[transition-state theory on optB88-vdW//r2SCAN+rVV10] amorphous SiO2 with 4.1 OH per nm², carrying the product of Ru(chd)(CO)3 → Ru(chd)(CO)2* + CO, reaction Ru(chd)(CO)2* + H2 → Ru(chd)(CO)2(H2) (which leaves the surface), supercell area 1.45 nm², p_gas = 10 Pa (remark: not checked against measurements; a higher saddle may lie on the way; one patch of a glass that a learned potential made; the precursor's own reaction is doubtful; the slab has a lower form): log10(net TOF / s⁻¹) at 150 °C, without competing reactions = 0.4, log10(net TOF / s⁻¹) at 250 °C, without competing reactions = 1.7, log10(net TOF / s⁻¹) at 350 °C, without competing reactions = 2.4, log10(net TOF / s⁻¹) at 450 °C, without competing reactions = 2.8